Hf2Ti4In2C (I4/mmm), (101) surface, 19.6 Å film
functional: HSE06 hybrid DFT
work function: 4.3 eV

MgPt2Zn2Ga2 (R-3m), (11-20) surface, 4.3 Å film
functional: DFT (PBEsol)
work function: 4.1 eV

FeOPdTe (100) (P4/nmm), 5.8 Å thick
functional: HSE06 hybrid DFT
work function: 4.6 eV

CMo2 (11-20) (R-3m), 8.9 Å thick
functional: r2SCAN meta-GGA
work function: 4.0 eV
experiment: CMo2 (phase not stated): work function = 4.74 eV

BaZnAlSi2 (I-4m2), (100) surface, 6.7 Å film
functional: r2SCAN meta-GGA
work function: 3.4 eV

FGaS, Br_{S} in a sheet, 1 in every 12 substituted
functional: AM05
remark: doubtful
work function: 2.9 eV

YRhIn (P-62m), (10-10) surface, 12.8 Å film
functional: DFT (PBEsol)
work function: 3.4 eV

Au5Ta (110) (C2/m), 11.1 Å thick
functional: HSE06 hybrid DFT
work function: 4.9 eV